Simulation summary

Crystal, Space group, System, Theory, Interatomic distance of the Ge-Ge neighbours stretched most by the load at 35% strain in shear [Å]
Ge, Fd-3m, "ordered alloy with In on 1 of 16 Ge sites, neutral Ge15In cell of symmetry F-43m, in shear on (111) along [11-2], other stresses relaxed", r2SCAN, 2.553